Simulation summary

cubic Si (space group #227), Au_Si at the extrinsic Frank partial, Burgers vector 1/3⟨111⟩, line along ⟨110⟩, fault plane (111), core structure: 5/7 ring, with every atom fourfold, one defect per 15.4 Å of line by dielectric-dependent r2SCAN hybrid on r2SCAN geometries (remark: the same calculation in r2SCAN missed its lab check) => dislocation binding energy with the Fermi level at the middle of the band gap, positive if attractive, defect charge 0 in the bulk and -1 at the dislocation core 2.08 eV
methylated amorphous SiO2 (a model of SiOCH), with 2.8 Si-CH3 and 1.4 OH per nm², carrying the product of O-H* + Ru(EtCp)2 → O-Ru(EtCp)* + EtCpH, H2 adsorbed, 1.45 nm² cell, gas at 10 Pa by transition-state theory on ωB97M-V//r2SCAN+rVV10 (remark: not checked against measurements; one patch of a glass that a learned potential made; the precursor's own reaction is doubtful; the slab may have a lower form) => log10 θ$_{eq}$ of the intact molecule at 250 °C, neglecting reactions -6.3
tetragonal AlN$_2$Ti (space group #141), Mo interstitial, an ordered alloy by PBEsol on r2SCAN geometries (remark: not checked against measurements; it pushes an atom of Al off its site) => E$_{sol}$(Mo) vs. bulk Mo 9.35 eV
cubic Rh (space group #225), P–vacancy complex, P next to 12 Rh by PBEsol on rescaled r2SCAN geometries (remark: not checked against measurements; it has a very soft mode at the vacancy, so its vibrations are rough) => trapping energy of interstitial phosphorus at the vacancy (positive if trapping is favourable, including r2SCAN zero-point energy) 3.60 eV
hydroxylated wurtzite ZnO(0001), with 5.6 bridging OH per nm², surface Zn atom (bonded to 4 O; 1.2 Å below the adsorbate-free surface's top heavy atom; one of 3 alike) beside the adsorbed product of the step O-H* + InMe3 → O-InMe2* + CH4, coverage 0.92 per nm² by r2SCAN ΔSCF on r2SCAN+rVV10 geometries (remark: its lab check passed, but had no case like this; the slab has an unscreened polarization field; the product may have lower forms) => relaxation contribution to the Zn 2p3/2 chemical shift with respect to the substrate peak 0.22 eV
gas-phase formation of TaClF4 and AlCl2F from TaF5 and AlCl3 via ligand exchange by ωB97X-D3(BJ) => interatomic distance R(Ta-Cl) of the newly created bond in the first product 2.27 Å, first-product Mayer bond order for the newly created Ta–Cl bond 1.19, Hirshfeld partial charge on the Ta atom of the first product 0.93 e, Al-F distance (new bond, second product) 1.64 Å, Mayer bond order between the newly bonded Al and F atoms in the second product 1.15, charge on the aluminum centre in the second product by Hirshfeld partitioning 0.64 e
cubic AlNi (space group #221), freestanding (110) thin film (t = 3.04 nm), 15 atomic layers, with 8.6 O atoms/nm² adsorbed in an ordered layer on the top face, 300 K, current along [001] by PBEsol on rescaled r2SCAN geometries (remark: not checked against measurements) => ballistic Landauer conductance per width 32.3 G₀/nm, area-specific ballistic conductance G$_{bal}$/A 0.824 ×10¹⁵ S/m², ballistic conductance per unit area relative to bulk 0.828, conductivity ratio σ/σ$_{bulk}$ assuming equal, constant relaxation times 0.655, fraction of the adsorbate-free film's ballistic conductance along the same lattice direction 0.861
Ti(NMe2)4 adsorbed on bare CoSi2(111), ending in a Si-Co-Si trilayer, coverage 0.91 per nm², intact by rev-vdW-DF2 (remark: not checked against measurements) => E$_{ads}$ (negative for stable adsorption) -2.58 eV
aqueous cleavage of the Si-O bond of Si(OH)3-OGe(OH)3 (a cluster model of SiGe's oxide) by water (helped by H3PO4), 3 further explicit waters, etchant at 1 mol/L, associative path by ωB97M-V/C-PCM//B3LYP-D4 (remark: this method missed its lab check) => Gibbs free energy barrier at 25 °C (largest rise from the reactants or any preceding minimum) 85.0 kJ/mol, log10 of the Eyring rate constant per bond (s⁻¹) at 25 °C and 1 M etchant -2.1
TaN (space group P-6m2), neutral Ta vacancy by RPBE on r2SCAN geometries (remark: not checked against measurements) => formation energy relative to bulk Ta 3.01 eV
SnH$_2$(NH$_2$) + H⁺ + 2e⁻ channel in the electron ionization of gas-phase SnH$_3$(NH$_2$) by B2GP-PLYP-D3(BJ)//ωB97X-D3(BJ) (remark: not checked against measurements) => thermochemical onset at 0 K 16.58 eV
hexagonal C$_2$SiTi$_3$ (space group #194), vacancy-mediated Al diffusion, on Si's site, paired with a vacancy of Si by r2SCAN => Bader atomic charge of aluminum in the transition-state configuration -0.08 e, μ(Al) at the transition state 0.04 Bohr magnetons, saddle-point relaxation volume 5.6 Å3, shortest Al–Si separation in the transition-state geometry 2.48 Å, shortest Al–Ti separation in the transition-state geometry 2.54 Å
NH$_3$ adsorbed on amorphous HfO$_2$ with 6.7 F per nm², coverage 0.84 per nm², intact by r2SCAN+rVV10 (remark: one small patch, and a learned potential made the glass; the surface is metastable, as it has a lower form; a bond of the surface opens) => shortest adsorbate–surface N–Hf distance 2.33 Å, closest H···F hydrogen-bonding contact, adsorbate N-H as donor 2.03 Å, largest change in N–H bond distance upon adsorption 0.005 Å
PH$_3$(ads) on bare α-phase Al$_2$O$_3$(0001), coverage 0.73 per nm², intact by r2SCAN+rVV10 => q$_{ads}$ (Bader, net) 0.04 e, VL shift upon adsorption -0.75 eV
gaseous SnF4(OH2), name: aquatetrafluorotin by binary-encounter-Bethe (BEB) theory on Hartree-Fock orbitals with an ωB97M-V threshold (remark: not checked against measurements; its ionization threshold is unsure) => Maxwell-averaged electron ionisation rate coefficient ⟨σv⟩ at T$_e$ = 2 eV 1.3e-17 m³/s, Maxwell-averaged electron ionisation rate coefficient ⟨σv⟩ at T$_e$ = 3 eV 2.6e-16 m³/s, Maxwell-averaged electron ionisation rate coefficient ⟨σv⟩ at T$_e$ = 5 eV 3.5e-15 m³/s, Maxwell-averaged electron ionisation rate coefficient ⟨σv⟩ at T$_e$ = 10 eV 3.2e-14 m³/s
hydrogenated amorphous silicon carbide (a-SiC:H, 42 at.% H, Si$_{40}$C$_{44}$H$_{60}$ cell), reaction Si-C + HF → Si-F + H-C of one molecule with one Si-C bond, lowest found in a search over such bonds by rev-vdW-DF2 on r2SCAN+rVV10 geometries (remark: the same calculation in r2SCAN+rVV10 missed its lab check on reaction energies; the glass is a bond-switching model) => reaction energy relative to the gas-phase molecule and the pristine glass (negative = exothermic) -1.90 eV
cubic AlSb (space group #216), substitutional Ge on the Al site at the (111) intrinsic stacking fault, charge +1 by r2SCAN (VASP) => net atomic charge of Ge from Bader analysis, site nearest the fault plane 0.1 e, distance from Ge on the site closest to the fault plane to its nearest Sb neighbor 2.683 Å, off-site shift Δr(Ge) at the site closest to the fault 0.01 Å, Q$_{Bader}$(Ge), far from the fault 0.1 e, shortest nearest-neighbour distance d(Ge–Sb) at a site remote from the fault 2.684 Å, distance of the Ge atom from its ideal site in the bulk-like region far from the fault 0.00 Å
the reaction NH2* → NH* + H* on Si-terminated hexagonal MoSi2(10-11) by harmonic transition-state theory on optB88-vdW//rev-vdW-DF2 (remark: the same calculation in rev-vdW-DF2 missed its lab check on barriers) => log10 of the forward rate coefficient in s⁻¹ at 200 °C 0.7, log10 of the forward rate coefficient in s⁻¹ at 300 °C 2.9, log10 of the forward rate coefficient in s⁻¹ at 400 °C 4.5, log10 of the reverse rate coefficient in s⁻¹ per surface site at 300 °C, for unit coverages of the reacting species 2.7
cubic CaF$_2$, interstitial F, in its lowest form at each charge by HSE06 (remark: not checked against measurements) => change in charged-state formation energy at E$_F$ = VBM, q = -1, hydrostatic ΔV/V = -1.5% 76 meV, change in charged-state formation energy at E$_F$ = VBM, q = -1, hydrostatic ΔV/V = +1.5% -74 meV, formation energy shift for q = -1 at E$_F$ = E$_V$ under -2% in-plane biaxial strain on (001), energetically preferred orientation 69 meV, formation energy shift for q = -1 at E$_F$ = E$_V$ under +2% in-plane biaxial strain on (001), energetically preferred orientation -269 meV, E$_{form}$(ε = -1%) − E$_{form}$(ε = 0), uniaxial σ ∥ [110], q = -1, E$_F$ = E$_V$, lowest-energy orientation 13 meV, E$_{form}$(ε = +1%) − E$_{form}$(ε = 0), uniaxial σ ∥ [110], q = -1, E$_F$ = E$_V$, lowest-energy orientation -33 meV
gadolinium- and silicon-doped Pca2_1 ZrO$_2$ with the two dopants on 6.25% and 3.12% of the cation sites respectively and 1.56% of the O sites vacant for charge compensation, stress-free, one quasi-random Zr29Gd2SiO63 cell by LDA (remark: not checked against measurements) => a-axis length 5.210 Å, b-axis lattice parameter 5.037 Å, unit-cell dimension along the c axis 5.058 Å
wurtzite AlN alloyed with Be and Hf at 4.17% and 4.17% of the cation sites, respectively, stress-free, one quasi-random Al44Be2Hf2N48 cell by r2SCAN+rVV10 => effective coordination number of Al 4.0, mean bond distance of Al to its bonded neighbours 1.890 Å, effective coordination number of Be 3.9, mean bond distance of Be to its bonded neighbours 1.834 Å, effective coordination number of Hf 4.0, mean bond distance of Hf to its bonded neighbours 2.027 Å
gas-phase dissociative electron attachment e⁻ + Rh(Me-amd) → Rh + Me-amd⁻, Me-amd: N,N'-dimethylacetamidinato by r2SCAN-D4//ωB97X-D3(BJ) (remark: not checked against measurements; a ground state's spin is unsure; an atom's spin-orbit lowering may be too small) => thermochemical onset at 0 K 1.25 eV
one Cl atom replacing one O atom in amorphous In-Ga-Zn oxide (In:Ga:Zn atomic ratio 1:2:1), at an O site originally bonded to Ga at 1.84 Å, Ga at 1.87 Å, Zn at 2.33 Å, Fermi level at the conduction band minimum, against ½Cl2 and ½O2 by r2SCAN (remark: a learned potential made the glass; not checked against measurements; one site in one model) => defect formation energy, q = +1 0.87 eV, defect formation energy, q = -1 2.84 eV
ZnF$_2$ on W(110) by rev-vdW-DF2 (remark: an adsorbate has partly split; some starts fell apart, so it may be short-lived) => shortest Zn-W distance (adsorbate Zn, surface W) 2.56 Å, shortest F-W distance (adsorbate F, surface W) 2.01 Å, maximum Zn–F bond distance in the adsorbate 2.26 Å